r²SCAN predicts that Zr₅Sn₃B (101̄0) (P6₃/mcm, #193) has a specific surface energy of 1.41 J/m².

r²SCAN predicts that RbNaCd₃O₄ (001) (Cm, #8) has a specific surface energy of 0.59 J/m².

r2SCAN+rVV10 predicts that Ca₂Au₃In₅ (021) (Cmc2₁, #36) has a specific surface energy of 0.96 J/m².

r²SCAN predicts that LiYMo₂O₈ (001) (P1̄, #2) has a specific surface energy of 0.26 J/m².

r2SCAN+rVV10 predicts that AgHg₂InTe₄ (001) (I4̄2m, #121) has a specific surface energy of 0.23 J/m².

r²SCAN predicts that the (201) surface of Tb3ThN4 (Cmmm) has a specific surface energy of 1.08 J/m².

r²SCAN gives the (001) surface of ScTiGe4 (Amm2) a specific surface energy of 1.36 J/m².

r²SCAN predicts that the (41-50) surface of Ba3CaGa3 (P63/mmc) has a specific surface energy of 0.58 J/m².

r²SCAN gives the (101) surface of Sr4Pd5Zn3 (Pm) a specific surface energy of 0.62 J/m².

r²SCAN predicts that ZrNb₂C₃ (011̄2) (P3̄m1, #164) has a specific surface energy of 1.60 J/m².

r2SCAN+rVV10 gives the (001) surface of příbramite (CuSbSe2) (Pnma) a specific surface energy of 0.30 J/m².

r²SCAN gives Tb₂TeS₂ (103) (Immm, #71) a specific surface energy of 0.53 J/m².